Calculated properties

According to G0W0 from r2SCAN, TlCrReO₈ (P3̄) has a calculated band gap by G0W0 of 3.82 eV.